[rSCAN] Na2Cl3 (sodium chloride) (R-3c): calculated VBM–CBM gap = 0.0 eV
[DFT-PBE] Mg2GeSiO6 (R3) (remark: doubtful: it includes the strain energy of another functional's geometry): enthalpy of formation = -2.4 eV per atom